Computed values

Within DFT-LDA, rock salt ZnO with Y on 12.5% of the cation sites and compensating vacancies on 6.25% of the cation sites (stress-free, one quasi-random Zn39Y6O48 cell) (remark: the same calculation in r2SCAN+rVV10 missed its lab check) is found to have an energy difference from the wurtzite phase, E − E_wurtzite of 84.7 meV per formula unit.
Within hybrid DFT (HSE06), a •N≡Al2Ga dangling bond with the N replaced by Se, near the interface of SiO2 on polar-face Al0.25Ga0.75N (interface 2 (SiO2 on N-polar Al0.25Ga0.75N(000-1)), 1.0 Å into the Al0.25Ga0.75N) (remark: one site in one model; a metastable level; includes a wider rearrangement of the stack; its depth differs with its charge; this method missed its lab check) is found to have a (+2/+1) charge transition level above the VBM of Al0.25Ga0.75N of 0.59 eV.
A surface Al atom (bonded to 3 O, and to N of the adsorbate; 2.2 Å below the adsorbate-free surface's top heavy atom) beside the adsorbed product of the step O-H* + Zr(NMe2)4 → O-Zr(NMe2)3* + HNMe2 on α-Al2O3(0001) chlorinated to 5.1 terminal Cl and 5.1 bridging OH per nm² (θ = 0.73 nm⁻²) was studied in PBEsol ΔSCF on r²SCAN+rVV10 geometries (remark: its lab check passed, but had no case like this; its calibration, in a metal, may not carry over; the product may have lower forms), where its binding energy E_b of the aluminum 2p3/2 level with respect to the vacuum level of the surface without adsorbates (calibrated to one measured line) equals 80.73 eV.
AlH(CH3) on Al/Ni-terminated NiAl(110) with preadsorbed acac (2.4 nm⁻²) (1.64 nm² cell, acac: acetylacetonate) was studied in rev-vdW-DF2, where its Bader charge on the adsorbate (net) equals 0.86 e, its change in surface work function after adsorption equals -0.01 eV and its top harmonic vibrational frequency of the adsorbed species equals 3007 cm-1.
A substitutional erbium impurity at the boron site in c-BAs was studied in DFT (r2SCAN), where its shortest Er–As bond length, q = +2 equals 2.46 angstrom, its magnitude of the Er displacement from its lattice site for defect charge +2 equals 0.90 angstrom, its shortest Er–As bond length, q = +1 equals 2.49 angstrom, its magnitude of the Er displacement from its lattice site for defect charge +1 equals 0.87 angstrom, its shortest Er–As bond length, q = 0 equals 2.43 angstrom and its magnitude of the Er displacement from its lattice site for defect charge 0 equals 1.08 angstrom.
A surface O atom (bonded to H and Zr, and to P of the adsorbate; 0.5 Å above the adsorbate-free surface's top heavy atom) beside reacted PCl3 (split into ClP (on O) and 2 × Cl (on Zr)) on hydroxylated monoclinic ZrO2(-111), with 4.5 bridging OH per nm² (coverage 0.75 per nm²) was studied in PBEsol ΔSCF on r²SCAN+rVV10 geometries (remark: its lab check passed, but had no case like this; other products may be lower), where its binding energy E_b of the oxygen 1s level with respect to the vacuum level of the surface without adsorbates (calibrated to one measured line) equals 537.71 eV and its O 1s chemical shift referenced to the substrate's own O 1s line equals 2.88 eV.
Within r²SCAN ΔSCF on r²SCAN+rVV10 geometries, a C atom (bonded to 3 H and Si; one of 3 alike) of intact adsorbed SiHMe3 on distorted form of the adsorbate-free c-TaN(100) surface (θ = 0.65 nm⁻²) (remark: not checked against measurements; the thin slab distorts; the surface is metastable, as it has a lower form; the slab is probably too thin, so it may be 0.4 eV off; at best metastable, as a reacted form is lower) is found to have an initial-state part of the C 1s shift (relative to C bonded to 3 H and Si in gaseous SiHMe3, after adding the adsorbate-free surface's work function) of 1.01 eV.
N(ads) layer on the stepped Mo(321) surface (nitrogen coverage 5.4 nm⁻²) was studied in r²SCAN+rVV10 on rescaled rev-vdW-DF2 geometries (remark: the same calculation in rev-vdW-DF2 missed its lab check on pure metals), where its E_ads per N atom vs. gas-phase NH3 − (3/2) H2, negative when exothermic equals -0.94 eV.
Within HSE06 on r²SCAN geometries, Ir interstitial in a-WO3 (E_F halfway between the valence and conduction band edges) (remark: not checked against measurements; a learned potential made the glass) is found to have an equilibrium charge state of 3 e.
Reacted XeF2 (split into Xe (with no bond to the surface), F (on Ge and Si) and F (on Si)) on Si0.5Ge0.5(100)-(2×1) with the dangling bond of every dimer atom saturated by one Cl (θ = 0.82 nm⁻²) was studied in r²SCAN on r²SCAN+rVV10 geometries (remark: one random arrangement of the alloy; other products may be lower), where its adsorbate-induced VL shift vs. the surface before adsorption equals 0.02 eV.
C at a vacancy trap on the Nb sublattice of NbSi2 (space group P6222) (C coordinated by 4 Si, vacancy formation energy included, C from CH4 releasing H2, removed Nb referenced to elemental Nb) was studied in PBEsol on rescaled r²SCAN geometries (remark: not checked against measurements), where its solution energy E_sol excluding zero-point energy equals 7.05 eV and its solution energy E_sol with r²SCAN ZPE equals 6.49 eV.
Within HSE06-D3(BJ)//r²SCAN+rVV10, the reaction H2 → H* + H* (dissociative adsorption) on clean, OH-free siloxane surface of α-quartz SiO2(0001) (periodic cell with a 1.44 nm² cross section) (remark: r2SCAN+rVV10 missed its lab check on barriers; another bond may react more easily; may be largely strain) is found to have an E(TS) − E(adsorbed reactants) of 3.15 eV, a barrier height measured from the separated reactants of 3.10 eV and a backward energy barrier of 0.72 eV.
a single In adatom on Rh(100) was studied in r²SCAN+rVV10 (remark: the program warned about an electronic state), where its shortest distance to an Rh atom at the most stable adsorption site equals 2.70 angstrom, its vertical distance above the outermost atom of the clean surface, at the minimum-energy site equals 1.91 angstrom, its Bader charge at the lowest-energy site equals 0.48 e and its adatom local spin magnetic moment, magnitude, by Hirshfeld analysis at the energetically most favourable site equals 0.00 μB.
Within r²SCAN with HSE06 band edges, a substitutional gallium impurity at the silicon site in zircon (ZrSiO4) (remark: a further charge may be stable; this method missed its lab check) is found to have a most positive thermodynamically stable charge state of 0.00 e and a lowest stable charge state of -1 e.
The reaction Si-H + HCl → Si-Cl + H2 of one molecule with one Si-H bond in amorphous H12Si108 (a-Si:H, 10 at.% H) (search over bonds of this kind, lowest result) was studied in PBE0-D3(BJ) on r²SCAN+rVV10 geometries (remark: barely checked against measurements; a learned potential made the glass; some cells of the glass have a lower form; probably about 0.2 eV too low, to judge by coupled cluster on molecules; a higher saddle may lie on the way), where its saddle-point energy (isolated molecule + pristine glass taken as zero) equals 0.57 eV.
An In atom (bonded to 6 O; 3.78 Å from the defect) at an O vacancy holding one H (charge -1; as H on metal; the missing O was bonded to 2 Ga and 1 Zn; nearest metals Ga at 1.5 Å, Ga at 1.5 Å, Zn at 2.0 Å, Zn at 3.8 Å and In at 3.8 Å) in amorphous InGaZnO4 (a-InGaZnO4) was studied in DFT (r2SCAN) (remark: such values missed their lab check, which had only other elements; a learned potential made the glass; metals trap two of the electrons, and in HSE06 such forms are almost never as stable as charge +1; the sign means little, as η is near 1), where its ¹¹⁵In nuclear quadrupole coupling constant (C_Q) equals -232 MHz and its EFG asymmetry parameter η equals 0.91.
Within hybrid DFT (HSE06), a substitutional magnesium impurity at the aluminum site adjacent to a substitutional zinc impurity at the aluminum site in wurtzite AlN (space group P63mc) (charge -1, spin 1/2, about Cs symmetry, nucleus: N with 2 Al at 1.86 Å, 1 Mg at 2.05 Å and 1 Zn at 2.11 Å, with the most spin) is found to have a principal component of A(¹⁴N) with the smallest absolute value of -14.5 MHz, a ¹⁴N principal hyperfine coupling constant (middle by magnitude) of -14.9 MHz, a ¹⁴N HFC tensor principal value of greatest magnitude of 76.8 MHz and a core-polarization contribution to the ¹⁴N isotropic hyperfine coupling constant of -30.3 MHz.
Within RPBE//r²SCAN+rVV10, the removal of one surface atom as CCl4(g) on 4H-SiC(11-20) with 18.6 Cl per nm² adsorbed onto the initially bare surface (lateral cell area of 1.07 nm²) (remark: not checked against measurements; a rebuilt layer, which a real surface needn't reach; an upper bound) is found to have an energy cost of removal at the easiest site found, with any ligands abstracted from the surface of 2.54 eV.
Within DFT (r2SCAN), an O atom (bonded to 1 Ga and 3 Zn; 2.46 Å from the defect) at an O vacancy holding two H (charge +2; as one H on metal and a hydroxyl; the missing O was bonded to 2 Ga and 1 Zn; nearest metals Ga at 1.9 Å, Ga at 1.9 Å, Ga at 2.9 Å, Zn at 3.0 Å and Zn at 3.3 Å) in amorphous oxide of Ga and Zn in the atomic ratio 1:2 (remark: not checked against measurements; a learned potential made the glass; without the cell's charged background, about 0.2 eV higher per unit of positive charge; with the core hole its sign may differ) is found to have an initial-state O 1s core-level shift (CLS) from the mean O binding energy in the defect-free film of 0.62 eV and an initial-state ΔBE(O 1s) vs. the same atom without the defect of 0.17 eV.
atomic N coadsorbed with a pre-existing Si adlayer (14.5 atoms nm⁻²) on Si-terminated tetragonal WSi2(112) (simulation cell of 1.24 nm² in the surface plane) was studied in RPBE//rev-vdW-DF2 (remark: the same calculation in rev-vdW-DF2 missed its lab check on clean surfaces; the search may have missed a lower arrangement of the layer), where its E_form using NH3 gas and H2 gas as references equals -0.48 eV and its change in adsorption energy relative to the clean surface (positive = weaker binding) equals -0.74 eV.
octafluorocyclobutane adsorbed on fluorinated β-Ga2O3(010), with 2.9 terminal F and 8.7 bridging F per nm² (molecular adsorbate, areal density 0.73 nm⁻²) was studied in rev-vdW-DF2//r²SCAN+rVV10 (remark: not checked against measurements; the surface is metastable, as it has a lower form), where its adsorption energy, defined as E(adsorbate/surface) − E(surface) − E(free adsorbate) equals -0.44 eV.
Within ωB97M-V/SMD//B3LYP-D4 with no outer waters, [Mo(H3SiO4)(H2O)5]2+ in water (octahedral, quartet, ligand bound by 1 O, protonated at O ×3; ligand, in any protonation state: silicate) is found to have an intrinsic atomic orbital (IAO) charge of the Mo atom of 1.54 e, a total IAO charge on coordinated H3SiO4 of -0.48 e, an IAO group charge averaged over the water ligands of 0.19 e, a q_IAO(most positive H) of 0.449 e and an electron spin population at the molybdenum centre of 2.84.
Within DFT (r2SCAN), Hf/C co-substituted zinc-blende Al0.67Sc0.33N with cation-site Hf and anion-site C fractions of 8.33% and 8.33% respectively (stress-free, Al28Sc16Hf4C4N44 SQS supercell, one configuration) (remark: not checked against measurements) is found to have an energy difference from the wurtzite phase, E − E_wurtzite of 143.8 meV per formula unit.
Within DFT (r2SCAN), C on O's site next to a vacancy of O in monoclinic HfO2 (space group P21/c) (on the O site with 3 Hf neighbours at a mean 2.08 Å and the O site with 3 Hf neighbours at a mean 2.08 Å, net spin 1 μB at charge +3 and 0 μB at charge +2, in a metastable form at charge +2) (remark: it has rearranged away from the named sites; one charge is never the lowest (negative U); the host also self-traps holes; such energies were too low in their lab check) is found to have a vertical luminescence energy for valence-band hole capture, initial defect charge +2 of 0.89 eV and a vertical valence-band-to-defect transition energy, initial charge +3 of 3.15 eV.
Within DFT (r2SCAN), a single additional Sb atom in Ta5N6 (space group P63/mcm) (in a Ta site, the original Ta pushed off it) is found to have a net Bader charge of antimony of 1.94 e, a local magnetic moment on Sb of 0 μB, a trace of the relaxation volume tensor of 15.8 Å^3 and a minimum Sb-N distance of 2.08 angstrom.
Within r²SCAN+rVV10 on rev-vdW-DF2 geometries, an ordered monolayer of the sulfonic acid C6H6O3S (R-SO3H → RSO3* + H*, R = phenyl, H* on a surface anion) on bare rutile GeO2(110) (packing density 4.2 molecules/nm², 3 per supercell) (remark: not checked against measurements; sensitive to the slab's thickness; not every molecule is bonded to the surface; protons moved, so the layer isn't quite the equation's product) is found to have an average reaction energy per adsorbate (uncoated surface and gas as reference, negative = favourable) of -2.29 eV.
Within DFT (r2SCAN), an O atom (bonded to 2 Ga and 1 Zn; 3.02 Å from the defect) at an O vacancy (charge 0; the missing O was bonded to 3 Ga; nearest metals Ga at 1.5 Å, Ga at 1.5 Å, Ga at 2.4 Å, Ga at 2.9 Å and Ga at 3.3 Å) in amorphous Ga-Zn oxide (Ga:Zn = 5:1) (remark: not checked against measurements; a learned potential made the glass; with the core hole its sign may differ) is found to have an initial-state O 1s core-level shift (CLS) from the mean O binding energy in the defect-free film of -0.30 eV and an initial-state ΔBE(O 1s) vs. the same atom without the defect of -0.24 eV.
Within RPBE//r²SCAN+rVV10, the reaction Cd* + TMEDA(g) → Cd(TMEDA)* (TMEDA = tetramethylethylenediamine) at a top Cd atom (originally bonded to 7 F) on (111) facet of CdF2 (lateral cell area of 1.50 nm²) (remark: not checked against measurements) is found to have a ΔE of ligand uptake of 0.39 eV.
An O atom (bonded to 2 Ga and 1 Zn at 1.80 to 1.95 Å) in amorphous oxide of Ga and Zn in the atomic ratio 1:1 (defect-free, melt-quenched sample 3) was studied in DFT (r2SCAN) (remark: such values missed their lab check; a learned potential made the glass), where its nuclear quadrupole coupling constant C_Q of ¹⁷O equals 5.18 MHz and its EFG asymmetry parameter η equals 0.55.
the reaction CH3CNCH2* → CH3CNCH* + H* on Co/Si-terminated CoSi2(110) was studied in optB88-vdW//rev-vdW-DF2 (remark: the same calculation in rev-vdW-DF2 missed its lab check), where its activation energy from the adsorbed reactant equals 1.00 eV.
A substitutional lanthanum impurity at the hafnium site adjacent to a substitutional tantalum impurity at the hafnium site in HfZrO4 (space group Pc) (chemically ordered alloy, most stable configuration at every charge state) was studied in hybrid DFT (HSE06) (remark: the supercell may bias an open shell's anisotropy; not checked against measurements), where its formation energy relative to the unstrained crystal at -1.5% hydrostatic volume strain, charge -1, Fermi energy at the valence band edge equals 268 meV, its formation energy relative to the unstrained crystal at +1.5% hydrostatic volume strain, charge -1, Fermi energy at the valence band edge equals -253 meV, its change in defect formation energy at -2% biaxial strain in the (001) plane for charge state -1, with the Fermi level at the VBM equals 414 meV, its change in defect formation energy at +2% biaxial strain in the (001) plane for charge state -1, with the Fermi level at the VBM equals -397 meV, its strain-induced shift in formation energy for charge state q = -1 with E_F at the valence band maximum, uniaxial stress along [100], ε = -1% equals 31 meV and its strain-induced shift in formation energy for charge state q = -1 with E_F at the valence band maximum, uniaxial stress along [100], ε = +1% equals -33 meV.
an N vacancy with added H near the interface of SiO2 on GaN(1-100) (0.5 Å into the GaN from interface 1) was studied in HISS (remark: one site in one model; the passivant doesn't stay bonded at the defect; the same calculation in HSE06 missed its lab check), where its (0/-1) charge transition level above the VBM of GaN equals 3.85 eV.